First-principles data

We ran r2SCAN+rVV10 on NaGaIBr (Cmcm) and found that its atomic volume is 30 Å³/atom.